At the r2SCAN level, trigonal Ge5C3 (P3m1, #156) shows a D(E) averaged from about 0.2 eV below to about 0.2 eV above EF of 0.247 states/eV per atom.

According to PBEsol, monoclinic ordered PtNiGe0.5Si1.5 (Pm, #6) has an atomic volume of 13.8 Å3/atom.

According to LDA, Fe5Co4Ni (P4/mmm) has a D(E) averaged from about 0.2 eV below to about 0.2 eV above EF of 1.082 states/eV per atom, a near-EF spin polarization of -68.24 % and a maximum spin magnetic moment on a single atom of 2.636 μ_B.

At the optB86b-vdW level, Pt3Cd4 (C2/m) shows a total DOS at the Fermi energy of 0.417 states/eV per atom.